Simulation summary

MACE-MPA-0 (machine-learned potential) gives CaHgPH in P6_3mc, #186 a lowest optical-branch frequency at the BZ center (negative for an imaginary mode) of 44.65 1/cm.